Simulation summary

Crystal & Symmetry & Method & Remark & Result \\
\hline
Ba$_{3}$MgNb$_{2}$O$_{9}$ & P6$_{3}$/mmc & r2SCAN & - & calculated VBM–CBM gap 3.54 eV \\
Dy$_{4}$GeSe$_{3}$ & I4/mmm & r2SCAN & 98% if the elements aren't told apart & Wulff area fraction of the main facet family 66 % \\
Fe$_{7}$Ti$_{3}$O$_{15}$ & R$\bar{3}$ & HSE06 & - & calculated smallest direct gap 1.48 eV \\
Bi$_{3}$NbO$_{7}$ & C222$_{1}$ & HSE06 & - & calculated VBM–CBM gap 3.05 eV \\